PET-MAD-S 1.6+D3(BJ) (machine-learned potential) gives a neutral Mg vacancy defect (Vac_Mg) in Ca2MgSbBi [Cmc2_1] (supercell size: 30 atoms, reference: pure elements) a defect formation energy of 2.02 eV.
PET-OMat-S (machine-learned potential) gives a neutral P vacancy defect (Vac_P) (site 3 of 8) in indium aluminum phosphide In3Al5P8 [R3m] (supercell size: 48 atoms, reference: pure elements) a defect formation energy of 1.95 eV.
DFT-HSE06 predicts that neutral Li in an interstitial position (Li_i) in barium lanthanum gold telluride BaLaAuTe3 [P2_1/m] (supercell size: 24 atoms, reference: pure elements) (remark: doubtful: it includes the strain energy of another functional's geometry) has a defect formation energy of -0.40 eV.
PET-OMat-S (machine-learned potential) gives a neutral Co vacancy defect (Vac_Co) (next to 5 Co and 6 Si) in cobalt silicide Co3Si2 [P-6m2] (Co-rich case, periodic cell with 30 atoms) a defect formation energy of 1.31 eV.
DFT-r2SCAN gives neutral Kr in an interstitial position (Kr_i) in francium strontium fluoride FrSrF3 [Pm-3m] (supercell size: 35 atoms, reference: pure elements) a defect formation energy of 2.02 eV.
DFT-PBEsol gives a neutral As vacancy defect (Vac_As) (site 3 of 3) in InGa5As3Sb3 [Pmm2] (supercell size: 24 atoms, reference: pure elements) a defect formation energy of 2.76 eV.
DFT-PBEsol predicts that a neutral K vacancy defect (Vac_K) in potassium lithium antimonide K2LiSb [Cmcm] (supercell size: 32 atoms, reference: pure elements) has a defect formation energy of 1.72 eV.
PET-MAD-S 1.6 (machine-learned potential) predicts that a neutral Mo antisite on the As site (Mo_As) in Mo2AsP [P-6m2] (supercell size: 36 atoms, reference: pure elements) has a defect formation energy of 3.33 eV.